First-principles data

r2SCAN gives a self-trapped hole in KSi2P3 (C2/c) (remark: no self-trapped carrier was found) a trapping energy of 0.00 eV.
r2SCAN+rVV10 with HSE06 band edges gives interstitial S in Bi4In2S9 (P-3c1) (in the growth that favours it most) (remark: further charges may be stable) a formation energy (EF = Eg/2) of 0.54 eV.